Formula	Space group	System	Functional	Remark	Result	observed
hexagonal CaTl$_2$	P6$_3$/mmc, hexagonal	-	r²SCAN+rVV10	-	Wulff shape elongation 1; Wulff shape flatness 1.092; ⟨γ⟩_Wulff 0.70 J/m2; formation energy of a 5-nanometer particle -0.225 eV per atom; sphericity of the equilibrium crystal shape 0.96	-
Pd6Si	Cmcm	(111) surface	r2SCAN	-	surface energy γ 1.48 J/m2	-
β-molybdenum monoboride	-	(100) surface	RPBE	-	RPBE adsorption energy of CO -2.09 eV	-
orthorhombic Ba$_2$Zn$_3$	Immm, orthorhombic	-	r²SCAN+rVV10	-	G 10 GPa; elastic modulus 28 GPa	-
cubic BaPdGe	P2$_1$3, cubic	(111) surface	r2SCAN	on the first side of (111), next to Pd	DFT-r2SCAN reaction barrier for H$_2$ dissociation from the adsorbed molecular precursor 0.02 eV; r²SCAN transition state energy for dissociative chemisorption of H$_2$ -0.10 eV	-
tetragonal BaCdCl$_4$	I4$_1$/a, tetragonal	-	r²SCAN+rVV10	-	atomic volume 29.2 Å³ per atom	-
rhombohedral YB	R$\bar{3}$m, rhombohedral	-	r2SCAN	-	atomic volume 17.2 Å³ per atom	-
orthorhombic MgZn$_2$S$_3$	Cmc2$_1$, orthorhombic	-	G0W0 with spin-orbit coupling	-	theoretical band gap E$_g$ 4.37 eV	-
monoclinic CaPdO$_2$	C2/m, monoclinic	-	HSE06	-	theoretical band gap E$_g$ 2.67 eV	-
tetragonal BeCdGe$_2$P$_4$	I$\bar{4}$2m, tetragonal	-	HSE06	-	theoretical band gap E$_g$ 0.96 eV	-
trigonal TaNbC	P3m1, trigonal	interstitial F atom (F$_\text{i}$)	r2SCAN	-	single-atom fluorine binding energy in the host 1.55 eV; V(host + one F atom) − V(host) 8.7 Å³; net cell magnetic moment change ΔM for one added F atom 0.00 Bohr magnetons	-
ZnInON	Pca21	(010) surface	r2SCAN	-	ionization potential 5.73 eV	-
cubic PaTc$_2$Sn	Fm$\bar{3}$m, cubic	-	r2SCAN	-	theoretical band gap E$_g$ 0.00 eV	-
cubic AgPd$_3$S$_4$	Pm$\bar{3}$n, cubic	(100) surface	r2SCAN	-	surface energy γ 0.29 J/m2	-
SrZnO2	Pnma	-	HSE06 with spin-orbit coupling where it matters, at 300 K	-	m*$_{DOS}$,e (HSE06) 0.35 mₑ	-
triclinic PdAl$_8$Si$_7$O$_{28}$	P1, triclinic	-	r2SCAN	-	incompressibility 130 GPa	-
delafossite AgScO$_2$	-	(01$\bar{1}$2) surface	r2SCAN	-	surface energy γ 0.85 J/m2	-
Hg2CdSe3	Cc	-	HSE06	-	theoretical band gap E$_g$ 0.38 eV	-
CdCl2-type nickel(II) chloride	-	-	r²SCAN+rVV10	-	maximum local magnetic moment 1.59 Bohr magnetons; μ$_{0M}$ 0.00 T; lowest energy among non-FM spin configurations, referenced to FM -2 meV per magnetic atom	ordered moment = 2.11 μB (CdCl2 type, for Ni)
Te2O3F2	P-1	(1-10) surface	r²SCAN+D4	-	surface energy γ 0.30 J/m2	-
tetragonal Pb$_3$TiO$_5$	P4mm, tetragonal	-	r2SCAN	-	magnetic moment 0.00 μB/atom	-
hexagonal LiPd	P$\bar{6}$m2, hexagonal	(0001) surface	r2SCAN	-	electron work function 2.50 eV	-
FeCo6Ge	P-6m2	(10-10) surface	r2SCAN	-	surface energy γ 1.72 J/m2	-
orthorhombic Ti$_3$SiN	Cmcm, orthorhombic	interstitial C atom (C$_\text{i}$)	r2SCAN	-	single-atom carbon binding energy in the host -1.06 eV; V(host + one C atom) − V(host) 6.2 Å³; net cell magnetic moment change ΔM for one added C atom 0.00 Bohr magnetons	-
rhombohedral AgGeAsSe	R3m, rhombohedral	-	r²SCAN+rVV10	-	ΔE$_f$ -0.06 eV per atom	-
K2Pb2Ge2O7	P-3	-	HSE06	-	atomic volume 18.0 Å³ per atom	-
Mn28Ni	I-43m	-	r2SCAN	-	magnetic moment 0.00 μB/atom	-
orthorhombic MgCoSi$_2$	Cmcm, orthorhombic	-	r2SCAN	-	ΔE$_f$ -0.22 eV per atom	-
Zr5N6	C2/m	-	r²SCAN+rVV10	-	surface energy of the most stable facet and termination 1.54 J/m2; WF of the most easily formed facet in its most stable termination 2.65 eV	-
Sc2AlSi2	P4/mbm	no spin	r²SCAN+rVV10	-	G 81.9 GPa; elastic modulus 197 GPa	-
orthorhombic BiAlSe$_3$	Ama2, orthorhombic	-	r²SCAN+D4	-	ΔE$_f$ -0.69 eV per atom	-
orthorhombic Sr$_2$MnAs$_2$	Ibam, orthorhombic	-	r2SCAN	-	crystal density 4.62 g/cm^3; energy above the convex hull of competing phases -47 meV/atom; atomisation energy per atom 3.69 eV per atom	-